Computed values

Compound & Method & Remark & Result & measured \\
\hline
MgTe$_{0.4375}$S$_{0.5625}$/Hg$_{0.1875}$Zn$_{0.8125}$Se$_{0.875}$Te$_{0.125}$ heterostructure (substrate: InP(110)) & HSE06 with spin–orbit coupling & - & electron barrier from the first layer into the second -1.163 eV; hole barrier from the first layer into the second -0.280 eV; computed first layer's gap 2.817 eV; computed second layer's gap 1.375 eV & - \\
Ga$_{0.75}$Al$_{0.25}$As/Ga$_{0.4375}$Al$_{0.5625}$As heterostructure (substrate: GaAs(001)) & HSE06 with spin–orbit coupling & - & electron barrier from the first layer into the second 0.152 eV; hole barrier from the first layer into the second 0.181 eV; computed first layer's gap 1.623 eV; computed second layer's gap 1.956 eV & - \\
AlAs/GaSb$_{0.1875}$As$_{0.8125}$ heterostructure (substrate: In$_{0.625}$Ga$_{0.375}$P(001)) & HSE06 with spin–orbit coupling & - & electron barrier from the first layer into the second -0.162 eV; hole barrier from the first layer into the second -0.805 eV; computed first layer's gap 1.916 eV; computed second layer's gap 0.950 eV & - \\
LaLu$_{0.25}$Al$_{0.75}$O$_{3}$/KNbO$_{3}$ heterostructure (substrate: SrTiO$_{3}$(001)) & a dielectric-dependent hybrid with spin–orbit coupling & this method failed a lab check: barrier for electrons & electron barrier from the first layer into the second -3.339 eV & - \\
β-Ga2O3/β-Al0.25In0.25Ga1.5O3 on β-Al0.25In0.25Ga1.5O3(001) & a dielectric-dependent hybrid with spin–orbit coupling & - & electron barrier from the first layer into the second 0.038 eV; computed first layer's gap 4.896 eV; computed second layer's gap 4.929 eV & - \\
In$_{0.75}$Al$_{0.1875}$Ga$_{0.0625}$As$_{0.5}$P$_{0.5}$/InP heterostructure (substrate: InP(001)) & HSE06 with spin–orbit coupling & - & electron barrier from the first layer into the second -0.023 eV; hole barrier from the first layer into the second 0.151 eV; computed first layer's gap 1.256 eV; computed second layer's gap 1.384 eV & - \\
Sr$_{0.5}$Ba$_{0.5}$TiO$_{3}$/NaSb$_{0.25}$Nb$_{0.75}$O$_{3}$ heterostructure (substrate: PbGeO$_{3}$(001)) & a dielectric-dependent hybrid with spin–orbit coupling & this method failed a lab check: barrier for electrons & electron barrier from the first layer into the second -0.061 eV & - \\
AlAs0.4375P0.5625/GaAs0.625P0.3125Sb0.0625 on GaAs(001) & HSE06 with spin–orbit coupling & - & electron barrier from the first layer into the second 0.289 eV; hole barrier from the first layer into the second -0.744 eV; computed first layer's gap 1.902 eV; computed second layer's gap 1.447 eV & - \\
YAlO$_{3}$/PbGeO$_{3}$ heterostructure (substrate: La$_{0.5}$Y$_{0.5}$AlO$_{3}$(001)) & a dielectric-dependent hybrid with spin–orbit coupling & this method failed a lab check: barrier for electrons & electron barrier from the first layer into the second -5.475 eV & - \\
SrHfO$_{3}$/KNbO$_{3}$ heterostructure (substrate: NdScO$_{3}$(001)) & a dielectric-dependent hybrid with spin–orbit coupling & this method failed a lab check: barrier for electrons & electron barrier from the first layer into the second -2.961 eV & - \\
AlAs0.125Sb0.875/AlSb on GaSb(001) & HSE06 with spin–orbit coupling & - & electron barrier from the first layer into the second 0.023 eV; hole barrier from the first layer into the second -0.075 eV; computed first layer's gap 1.508 eV; computed second layer's gap 1.456 eV & - \\
AlAs0.5P0.125Sb0.375/Ga0.75In0.25As heterostructure (substrate: Ga0.75In0.25As(001)) & HSE06 with spin–orbit coupling & - & electron barrier from the first layer into the second -0.528 eV; hole barrier from the first layer into the second -0.031 eV; computed first layer's gap 1.441 eV; computed second layer's gap 0.883 eV & - \\
GaSb$_{0.375}$As$_{0.625}$/AlSb$_{0.25}$As$_{0.75}$ heterostructure (substrate: InP(001)) & HSE06 with spin–orbit coupling & - & electron barrier from the first layer into the second 0.297 eV; hole barrier from the first layer into the second 0.566 eV; computed first layer's gap 0.637 eV; computed second layer's gap 1.500 eV & - \\
Ga$_{0.75}$In$_{0.25}$As/AlAs heterostructure (substrate: GaAs(001)) & HSE06 with spin–orbit coupling & - & electron barrier from the first layer into the second 0.345 eV; hole barrier from the first layer into the second 0.677 eV; computed first layer's gap 0.950 eV; computed second layer's gap 1.971 eV & - \\
Ge$_{0.96875}$Si$_{0.03125}$/ZnTe$_{0.1875}$Se$_{0.8125}$ heterostructure (substrate: Ge(110)) & HSE06 with spin–orbit coupling & this method failed a lab check: barrier for electrons & electron barrier from the first layer into the second 0.136 eV & - \\
BiScO$_{3}$/KNbO$_{3}$ heterostructure (substrate: SrZr$_{0.25}$Sn$_{0.75}$O$_{3}$(001)) & a dielectric-dependent hybrid with spin–orbit coupling & this method failed a lab check: barrier for electrons & electron barrier from the first layer into the second -1.033 eV & - \\
Hg$_{0.3125}$Zn$_{0.6875}$Se$_{0.5625}$Te$_{0.4375}$/Zn$_{0.9375}$Mg$_{0.0625}$Se$_{0.0625}$Te$_{0.9375}$ heterostructure (substrate: InP(001)) & HSE06 with spin–orbit coupling & - & electron barrier from the first layer into the second 1.115 eV; hole barrier from the first layer into the second -0.145 eV; computed first layer's gap 0.983 eV; computed second layer's gap 1.953 eV & - \\
Hg$_{0.3125}$Zn$_{0.6875}$S$_{0.1875}$Se$_{0.8125}$/Cd$_{0.625}$Zn$_{0.375}$S heterostructure (substrate: GaAs(001)) & HSE06 with spin–orbit coupling & - & electron barrier from the first layer into the second 0.269 eV; hole barrier from the first layer into the second 0.785 eV; computed first layer's gap 1.377 eV; computed second layer's gap 2.430 eV & - \\
In0.1875Al0.8125N/Al0.5Ga0.5N on GaN(0001) & HSE06 with spin–orbit coupling & - & electron barrier from the first layer into the second 0.278 eV; computed second layer's gap 4.121 eV & - \\
AlP$_{0.125}$As$_{0.875}$/AlAs heterostructure (substrate: AlAs(001)) & HSE06 with spin–orbit coupling & - & electron barrier from the first layer into the second 0.077 eV; hole barrier from the first layer into the second -0.036 eV; computed first layer's gap 1.951 eV; computed second layer's gap 1.992 eV & - \\
BaSnO3/SrHfO3 on BaSnO3(001) & a dielectric-dependent hybrid with spin–orbit coupling & this method failed a lab check: barrier for electrons & electron barrier from the first layer into the second 3.383 eV & - \\
GaAs/AlAs heterostructure (substrate: GaAs(001)) & HSE06 with spin–orbit coupling & - & electron barrier from the first layer into the second 0.080 eV; hole barrier from the first layer into the second 0.587 eV; computed first layer's gap 1.304 eV; computed second layer's gap 1.971 eV & the interface of AlAs with GaAs: valence band offset 0.4 eV (GaAs's edge is the higher, XPS); the interface of GaAs with AlAs: conduction band offset 0.29 eV (AlAs's edge is the higher, 300 K) \\
β-Al1.5Ga0.5O3/β-Al1.25Ga0.75O3 on β-Al1.5Ga0.5O3(−201) & a dielectric-dependent hybrid with spin–orbit coupling & - & electron barrier from the first layer into the second -0.191 eV; computed first layer's gap 7.043 eV; computed second layer's gap 6.748 eV & - \\
CaHfO3/BiAl0.5Y0.5O3 on CaHfO3(001) & a dielectric-dependent hybrid with spin–orbit coupling & this method failed a lab check: barrier for electrons & electron barrier from the first layer into the second -2.129 eV & - \\